{"formula": "monoclinic HfO2", "sg": "P21/c", "case": "interstitial F next to interstitial H, net spin 1 μB at charge -1 and 0 μB at charge -2, in a metastable form at charge -1", "xc": "r2SCAN", "remark": "one charge is never the lowest (negative U); the pair isn't bound at some charges; the host also self-traps holes; from an extrapolated curve; such barriers missed their lab check, and real ones can be far lower", "classical barrier for hole capture at charge state -2 (configuration-coordinate diagram) [eV]": 0.11}
{"formula": "beta-silicon nitride", "sg": "P6_3/m, No. 176", "case": "Mg(Si) defect, spin-polarized, total moment 2 μB at charge state 0 and 1 μB at charge state -1", "xc": "r2SCAN", "remark": "depends on the cell's size; from an extrapolated curve; such barriers missed their lab check, and real ones can be far lower", "classical barrier for hole capture at charge state -1 (configuration-coordinate diagram) [eV]": 0.00}
{"formula": "silicon", "case": "nearest-neighbor Zn(Si)–V(Si) pair, net magnetization 1 μB (q = -1), 2 μB (q = -2), metastable geometry for q = -2", "xc": "r2SCAN", "remark": "it has rearranged away from the named sites; the spin is unsure; the carrier changes its orbital on the way; one charge would lose its carrier to a band; from an extrapolated curve; such barriers missed their lab check, and real ones can be far lower", "classical e⁻ capture barrier (CCD curve crossing, q_initial = -1) [eV]": 0.06}